## a-Ga2O3, O atom (neighbours Ga at 1.82 Å (which has 4 O), Ga at 1.83 Å (4 O), Ga at 2.18 Å (5 O); 2.43 Å from the defect) at an O vacancy (charge +2; the missing O was bonded to 3 Ga; nearest metals Ga at 1.9 Å, Ga at 2.1 Å, Ga at 2.4 Å, Ga at 3.5 Å and Ga at 3.5 Å), broadening = 1 eV, energy calibrated to expt. ZnO peak
r2SCAN with half a core hole results
remark: not checked against measurements; a learned potential made the glass
peak cross-section of the O K-edge absorption (1st of 2 peaks): 1.22 Mb
peak cross-section of the O K-edge absorption (2nd of 2 peaks): 1.02 Mb

## zinc-blende SiC, Au incorporated on the Si sublattice, 3C polytype, charge +1, spin 1, about C1 symmetry, nucleus: C with 4 Si at 1.88 to 1.89 Å, 5.48 Å from the atom with the most spin, mean of 2 alike
r2SCAN on HSE06 geometries results
remark: the ground state is unsure
net spin on the atom (in its Voronoi cell): 0.040 electrons